{"compound": "TiRu3O8", "space_group": "Immm", "system": "+0.8% biaxial strain in the (001) plane", "method": "r²SCAN", "DOS within ~0.4 eV of E_F [states/eV per atom]": 0.642, "total energy per atom referenced to zero strain [meV per atom]": 2.309, "half-trace of the in-plane stress tensor (compression negative) [GPa]": 4.717}
{"compound": "niobium dioxide", "space_group": "C2/m", "method": "r²SCAN", "remark": "doubtful: the average over energy may be far from the value at the Fermi level itself, and can even change the other way", "DOS within ~0.4 eV of E_F [states/eV per atom]": 0.283}
{"compound": "Sb4TeSe", "space_group": "P-3m1", "system": "cell parameters taken from Bi4TeSe", "method": "GGA-PBE", "remark": "doubtful", "DOS within ~0.4 eV of E_F [states/eV per atom]": 0.472}
{"compound": "CoNiSi4", "space_group": "R-3m", "system": "(10-10)-plane biaxial strain: +2%, cell clamped out of plane", "method": "LDA", "DOS within ~0.4 eV of E_F [states/eV per atom]": 0.234}
{"compound": "Co2Al13Ge", "space_group": "Amm2", "method": "LAK", "DOS within ~0.4 eV of E_F [states/eV per atom]": 0.451}
{"compound": "Sc3Al2B3N8", "space_group": "Pmm2", "method": "PBE+D3(BJ)", "DOS within ~0.4 eV of E_F [states/eV per atom]": 0.066}
{"compound": "HfTi5C3N3", "space_group": "Cm", "system": "(100) biaxial strain, ε = +2.4%", "method": "vdW-DF-cx", "DOS within ~0.4 eV of E_F [states/eV per atom]": 0.318}
{"compound": "TiMn2", "space_group": "P6_3/mmc", "system": "(0001) biaxial strain, ε = -0.75%", "method": "GGA-PBEsol", "DOS within ~0.4 eV of E_F [states/eV per atom]": 1.280, "total energy per atom referenced to zero strain [meV per atom]": 1.783, "half-trace of the in-plane stress tensor (compression negative) [GPa]": -2.986}
{"compound": "Ti3Mo3Al2C4", "space_group": "P3m1", "system": "-2% biaxial strain in the (10-10) plane", "method": "GGA-PBE", "DOS within ~0.4 eV of E_F [states/eV per atom]": 0.426, "total energy per atom referenced to zero strain [meV per atom]": 12.67, "half-trace of the in-plane stress tensor (compression negative) [GPa]": -8.260}
{"compound": "MnFePd", "space_group": "Cm", "method": "GGA-PBE", "DOS within ~0.4 eV of E_F [states/eV per atom]": 1.242, "largest atomic spin magnetic moment [Bohr magnetons]": 2.767}
{"compound": "filled skutterudite LaRu4As12", "space_group": "Im-3", "method": "rSCAN", "remark": "doubtful", "DOS within ~0.4 eV of E_F [states/eV per atom]": 0.254}
{"compound": "TaNb2C3", "space_group": "P-6m2", "system": "(0001) biaxial strain, ε = -1.2%", "method": "GGA-PBE", "DOS within ~0.4 eV of E_F [states/eV per atom]": 0.416}
{"compound": "WZr2SnTe8", "space_group": "Pm", "system": "under 4 GPa", "method": "r²SCAN", "DOS within ~0.4 eV of E_F [states/eV per atom]": 0.425}
{"compound": "HfZrNb2O8", "space_group": "C222", "method": "GGA-PBEsol", "remark": "doubtful", "DOS within ~0.4 eV of E_F [states/eV per atom]": 0.515}
{"compound": "MoAsI", "space_group": "Pnma", "system": "+1% biaxial strain in the (001) plane", "method": "PBE+D3(BJ)", "DOS within ~0.4 eV of E_F [states/eV per atom]": 0.601, "total energy per atom referenced to zero strain [meV per atom]": 2.121, "half-trace of the in-plane stress tensor (compression negative) [GPa]": 1.466}
{"compound": "Ag11CuSn4", "space_group": "Fmm2", "system": "+3% biaxial strain in the (010) plane", "method": "r²SCAN", "DOS within ~0.4 eV of E_F [states/eV per atom]": 0.255, "total energy per atom referenced to zero strain [meV per atom]": 12.65, "half-trace of the in-plane stress tensor (compression negative) [GPa]": 3.564}